{"formula": "V-Bi compound VBi", "sg": "#51", "xc": "r2SCAN+rVV10", "layer thickness between outermost nuclei [Å]": 5.19, "layer spacing in the crystal [Å]": 7.90, "shortest contact between layers [Å]": 3.82}
{"formula": "Tutton salt Cs2Cr(SO4)2·6H2O", "case": "(10-2) surface, top layer H, then O, a half-occupied layer of H, a half-occupied layer of H, H and O", "xc": "r2SCAN+U", "empty surface states below conduction bottom [eV]": 0.28, "tensile surface stress averaged over directions [N/m]": 0.4}
{"formula": "witherite (barium carbonate)", "case": "fluorine-on-oxygen substitution (FO), Wyckoff 8d, x = 0.08, y = 0.04, z = 0.82", "xc": "r2SCAN with HSE06 band edges", "unpaired electrons (charge +1)": 0.00, "unpaired electrons (charge 0)": 1, "unpaired electrons (charge -1)": 0.00}
{"formula": "trirutile magnesium tantalate", "case": "(110) surface, top layer 2 O, then O, from the bulk band edges", "xc": "HSE06", "ionization energy [eV]": 8.63}